tetragonal AgB2Rh5Sc2 (P4/mbm) by r²SCAN → formation enthalpy -0.71 eV/atom
cubic GaNSc3 (Pm-3m) by r²SCAN → formation enthalpy -1.29 eV/atom
orthorhombic PSc2Zn (Amm2) by r²SCAN → formation enthalpy -0.95 eV/atom
Na2Sr2TeO6 (C2/m) by r²SCAN → formation enthalpy -2.11 eV/atom
monoclinic ErLi3Pm2S6 (C2/m) by r²SCAN → formation enthalpy -2.08 eV/atom
monoclinic Br6InPuTl2 (P21/c) by r²SCAN+U → formation enthalpy -1.34 eV/atom
rhombohedral CClLa2 (R-3m) by r²SCAN → formation enthalpy -1.26 eV/atom
trigonal Cl6NaNpPb (P-31c) by r²SCAN+rVV10 → formation enthalpy -2.00 eV/atom
rhombohedral Al2As2O7Ra (R32) by r²SCAN → formation enthalpy -2.53 eV/atom
SrCoPdGe2 (I-4m2) by r²SCAN → formation enthalpy -0.53 eV/atom
ZrSe2Br2 (P-1) by r²SCAN+rVV10 → formation enthalpy -1.30 eV/atom
monoclinic C16H8Ag2F6N2O4 (C2/c) by r²SCAN+rVV10 → formation enthalpy -0.54 eV/atom